Relaxed structures from a DFT study of the reaction SiHCl3* → SiCl3* + H* on Si-terminated tetragonal WSi2(112) precovered with 12.9 O per nm²

They can include metastable forms and reference structures, such as a clean host or a free molecule. Learned potentials proposed many of the starting structures, and made any amorphous part.

A slab (O16Si60W24), relaxed in rev-vdW-DF2 with the first 48 atoms held:
100
Lattice="12.8777 0 0 -3.2607 9.6582 0 0 0 27.5" pbc="T T F"
Si 3.079 3.092 6
Si 9.518 3.092 6
Si -0.154 6.311 6
Si 6.285 6.311 6
Si 3.051 9.531 6
Si 9.49 9.531 6
Si 5.51 2.3 6.67
Si 11.949 2.3 6.67
Si 2.276 5.519 6.67
Si 8.715 5.519 6.67
Si -0.957 8.739 6.67
Si 5.482 8.739 6.67
W 1.479 1.485 7.322
W 7.918 1.485 7.322
W 4.685 4.705 7.322
W 11.124 4.705 7.322
W 1.451 7.924 7.322
W 7.89 7.924 7.322
Si 3.887 0.671 7.973
Si 10.326 0.671 7.973
Si 0.654 3.89 7.973
Si 7.093 3.89 7.973
Si 3.86 7.109 7.973
Si 10.299 7.109 7.973
Si 3.085 3.098 8.643
Si 9.524 3.098 8.643
Si -0.148 6.317 8.643
Si 6.29 6.317 8.643
Si 3.057 9.537 8.643
Si 9.496 9.537 8.643
W 5.493 2.283 9.294
W 11.932 2.283 9.294
W 2.26 5.503 9.294
W 8.699 5.503 9.294
W -0.973 8.722 9.294
W 5.465 8.722 9.294
Si 1.462 1.468 9.946
Si 7.901 1.468 9.946
Si 4.668 4.688 9.946
Si 11.107 4.688 9.946
Si 1.435 7.907 9.946
Si 7.874 7.907 9.946
Si 3.893 0.676 10.616
Si 10.332 0.676 10.616
Si 0.66 3.896 10.616
Si 7.099 3.896 10.616
Si 3.866 7.115 10.616
Si 10.304 7.115 10.616
W 9.522 3.08 11.187
W -0.158 6.326 11.189
W 6.278 6.325 11.225
W 3.068 9.523 11.185
W 9.496 9.536 11.219
W 3.1 3.121 11.251
Si 5.529 2.303 12.016
Si 2.142 5.479 12.034
Si 8.701 5.562 12.021
Si 11.849 2.212 12.071
Si 5.379 8.66 12.093
Si -0.967 8.819 12.053
Si 8.055 1.484 12.545
Si 4.895 4.65 12.5
Si 11.178 4.749 12.535
Si 8.026 7.949 12.586
Si 1.574 7.955 12.552
Si 1.646 1.591 12.663
W 7.24 3.853 13.142
W 10.412 7.118 13.127
W 10.309 0.551 13.248
W 4.042 0.68 13.179
W 0.514 3.868 13.188
W 3.789 6.964 13.282
O 6.004 0.635 14.453
O 9.149 3.868 14.48
O -0.521 7.088 14.559
Si -0.723 2.258 14.705
O 3.178 5.839 14.744
Si 5.618 8.603 14.705
Si -2.705 8.951 14.722
O 12.315 0.536 14.838
Si 6.929 5.663 14.764
Si 9.68 5.467 14.929
O 5.881 6.929 14.934
Si 6.658 2.186 14.985
Si 9.489 2.247 14.991
Si 0.072 8.666 14.958
Si 2.92 8.699 14.992
Si 3.894 2.316 15.109
Si 2.019 4.646 15.058
Si -0.377 5.448 15.073
O 8.255 5.96 15.707
O -1.383 9.232 15.689
O 10.926 2.488 15.831
O 2.913 3.429 15.775
O 1.49 8.431 15.849
O 4.369 8.825 15.823
O 8.065 1.981 15.86
O 5.318 2.548 15.925
O 11.028 5.287 15.878
O 0.918 5.342 16.125
